Computed values

PBEsol gives Cd4Zn2Se2Te3S in P1 (-1% biaxial strain in the (100) plane) a volume per atom of 27.8 Å^3/atom.
optB88-vdW predicts that Li2PtH6 (lithium hexahydridoplatinate(IV)) in Fm-3m, cubic (+3.6% biaxial strain in the (001) plane) has a volume per atom of 8.8 Å^3/atom.
r²SCAN+D3(BJ) predicts that titanium zirconium tin sulfide (TiZrSnS6) in Cm, monoclinic has an average nearest-neighbor distance around Sn (CN = 6) of 2.560 Å and an average nearest-neighbor distance around Zr (CN = 6) of 2.558 Å.
MACE-MPA-0 (machine-learned potential) predicts that In3Ga2P2Sb3 in C2 (-0.8% biaxial strain in the (010) plane) (remark: without LO-TO splitting) has an ω_max(Γ) of 323 cm⁻¹.
MACE-MPA-0 (machine-learned potential) gives cesium sodium indium oxide (CsNaIn2O2) in Cm, monoclinic a G_Hill of 10.73 GPa, a Hill Young's modulus EH of 27.80 GPa, a polycrystalline Poisson's ratio ν (Hill average) of 0.296, a longitudinal acoustic velocity (polycrystalline average) of 2.925 km s⁻¹, a speed of sound (shear waves, polycrystal) of 1.575 km s⁻¹ and a θD from the mean sound velocity of 175.1 K.
LDA predicts that the Ta-Nb-Au compound Ta2Nb2Au in C2/m, monoclinic has a density of states N(E) averaged over approximately EF ± 0.4 eV of 0.938 states/eV per atom.
r2SCAN predicts that Zr5CN4 in P-6m2, hexagonal (on the lattice of Nb5CN4) has an electrical resistivity at 300 K of 39.4 μΩ-cm.
PBEsol gives GeSiS4 in I-4, tetragonal a birefringence Δn (ne − no) of 0.051.
vdW-DF gives the Nb-Pt compound NbPt2 in I4/mmm, tetragonal a lowest zone-center optical phonon frequency (negative if imaginary) of 102.0 cm⁻¹.
TASK gives Ga4Al2P3As3 in P-4m2, tetragonal an electron effective mass of 0.31 m_0.
LDA predicts that the La-Sc-Cu-Ga compound LaScCu2Ga2 in P-3m1, trigonal (at 3 GPa) has a volume per atom of 17.6 Å^3/atom.
PBEsol gives calcium palladium fluoride (CaPdF6) in Fm-3m, cubic (+1% biaxial strain in the (111) plane) a strain-induced change in total energy of 0.454 meV atom⁻¹ and an average in-plane normal stress (+ tensile, − compressive) of 0.413 GPa.
r2SCAN gives Cu2AlBSe4 in I-4, tetragonal (+3% uniaxial strain along [001]) a strain-induced change in total energy of 3.940 meV atom⁻¹ and a uniaxial stress (+ tensile, − compressive) of 2.267 GPa.
PET-OMat-S (machine-learned potential) gives barium calcium zinc phosphide (BaCaZnP2) in Cmc2_1, orthorhombic (remark: without LO-TO splitting) an ω_max(Γ) of 276 cm⁻¹.
HSE06+BSE gives BaB2GeO6 in R-3 (+1.5% uniaxial strain along [0001]) a binding energy of the first direct exciton of 1.093 eV, an energy of the lowest optically active exciton of 5.669 eV and a n at 589 nm including e–h interaction of 1.858.
r²SCAN+rVV10 gives indium gallium selenide (InGaSe2) in P3m1, trigonal a volume per atom of 26.9 Å^3/atom.
r2SCAN gives LuZnNO in P4/mmm, tetragonal a lowest zone-center optical phonon frequency (negative if imaginary) of -129.6 cm⁻¹.
CHGNet 0.3.0 (machine-learned potential) gives AlB3P4 in Cm (+0.8% biaxial strain in the (010) plane) a volume per atom of 13.7 Å^3/atom.
r2SCAN predicts that MgCd4Se2Te3 in R3m, rhombohedral has a lowest zone-center optical phonon frequency (negative if imaginary) of 22.22 cm⁻¹.
PBEsol predicts that the Nb-Zn-Ga compound NbZn2Ga in P4/mmm, tetragonal (-2.25% uniaxial strain along [100]) (remark: without LO-TO splitting) has an ω_max(Γ) of 263 cm⁻¹.
PBEsol gives the Mo-Ru compound MoRu3 in Pmm2, orthorhombic an electron-phonon coupling constant λ of 0.666 and an electronic mean free path ℓ at 300 K of 4.853 nm.
HSE06 predicts that MgBeSi2P4 in I-4, tetragonal has a computed direct gap Eg,dir of 1.995 eV and a hole effective mass (harmonic mean over directions) of 0.365 m_0.
HISS predicts that Zn2Hg2SeTe3 in P3m1, trigonal (-2.4% biaxial strain in the (10-10) plane, other dimensions held) has a computed direct gap Eg,dir of 0.696 eV, a strain-induced change in total energy of 13.78 meV atom⁻¹ and an average in-plane normal stress (+ tensile, − compressive) of -3.196 GPa.
WC gives Tl2AgRhH6 in P-3m1 a volume per atom of 13.3 Å^3/atom.
PET-OMat-S (machine-learned potential) gives L12 TiCo3 (-2.4% biaxial strain in the (110) plane) a strain-induced change in total energy of 15.72 meV atom⁻¹ and an average in-plane normal stress (+ tensile, − compressive) of -9.761 GPa.
PET-OMat-S (machine-learned potential) predicts that the Ta-Pt compound TaPt2 in I4/mmm, tetragonal has a G_Hill of 71.49 GPa, a Hill Young's modulus EH of 195.0 GPa, a C11 of 284.2 GPa, a C12 of 252.0 GPa, a C13 of 162.1 GPa and a C33 of 424.6 GPa.
MACE-MPA-0 (machine-learned potential) gives the Fe-Co-Mn compound Fe3CoMn2 in P4/mmm, tetragonal (remark: without LO-TO splitting) an ω_max(Γ) of 230 cm⁻¹.
r2SCAN predicts that ErSF in P4/nmm, tetragonal (remark: not the ground state) has a ΔEf of -3.08 eV/atom.
PBEsol gives zirconium tin oxide (ZrSnO4) in I-4m2, tetragonal (+0.8% biaxial strain in the (001) plane) (remark: without LO-TO splitting) an ω_max(Γ) of 675 cm⁻¹.
r2SCAN gives CoPdB2 in Amm2 a volume per atom of 9.0 Å^3/atom.
LDA gives Rb4Se3S in P3m1, trigonal a computed direct gap Eg,dir of 1.050 eV.
r2SCAN predicts that brookite titania in Pbca, orthorhombic (-0.8% uniaxial strain along [001]) has an εs of 61.0. Experimentally, unstrained TiO2 (brookite, Pbca) has a static permittivity of 80 (natural mineral sample).